compound	space group	case	functional	remark	result
ZrNiAl-type AlPdGd	-	(10-10)-oriented surface, 6.2 Å thick film	optPBE-vdW	doubtful: it includes the strain energy of another functional's geometry	surface energy per unit area 1.32 J m⁻²
Ga$_{3}$In$_{5}$P$_{3}$As$_{5}$	Pmm2	neutral v$_\text{In}$ center (next to 2 As and 2 P), relative to the pure elements, supercell of 32 atoms	r²SCAN	-	defect formation enthalpy ΔH$_{f}$ 3.99 eV
In$_{2}$Ni$_{12}$VNb	I4/mmm	-	mBEEF	-	average DOS within approximately ±0.4 eV of the Fermi level 0.583 states/eV per atom
ZnMg$_{5}$	P-6m2	(11-20)-oriented surface, 4.7 Å thick film	r2SCAN+D3(BJ)	-	E$_{vac}$ − E$_{F}$ 3.64 eV
AlGaNP	P3m1	-	PBEsol+D3(BJ)	doubtful: it includes the strain energy of another functional's geometry	formation energy per atom -0.40 eV/atom
InZr$_{4}$SiC$_{2}$	P-6m2	-	PBEsol	without LO-TO splitting	highest phonon wavenumber at q = 0 (without LO–TO splitting) 574 cm^-1
Pd9Cu2Bi	P4/mmm	-	r2SCAN+D3(BJ)	-	average DOS within approximately ±0.4 eV of the Fermi level 0.765 states/eV per atom
NiGeP$_{3}$	Cc	neutral B$_\text{i}$ center, cell size N$_{atoms}$ = 30	vdW-DF3-opt1	-	average DOS within approximately ±0.4 eV of the Fermi level 0.317 states/eV per atom
GaRbSbH	P3m1	(11-20)-oriented surface, 4.4 Å thick film	r²SCAN	-	surface energy per unit area 0.36 J m⁻²
ZnBeTe$_{2}$	P3m1	(11-20)-oriented surface, 10.3 Å thick film	PBEsol+D3(BJ)	-	CBM depth below vacuum 3.43 eV
CsCl-type AlPd	-	Pb$_\text{Al}$ center, site fraction 1/16	r²SCAN	doubtful	ΔE$_{sub}$ 2.65 eV
MoTaN	P4/nmm	Sb$_\text{Mo}$ center, site fraction 1/8	AM05	-	average DOS within approximately ±0.4 eV of the Fermi level 0.304 states/eV per atom
CrSeI	Pmmn	2D slab, 2-layer stack	r²SCAN	-	valence band maximum below the vacuum level 5.74 eV
CoNiAgCu	Pmm2	Cd substituting for Ag, 1 in 8	r²SCAN	-	ΔE$_{sub}$ -0.37 eV
Pd$_{4}$AgHg$_{4}$	I4/mmm	-	PBEsol	-	average DOS within approximately ±0.4 eV of the Fermi level 0.306 states/eV per atom
PdAuSb2	P-3m1	(10-10) surface, 7.4 Å film	PBEsol	-	surface energy per unit area 0.65 J m⁻²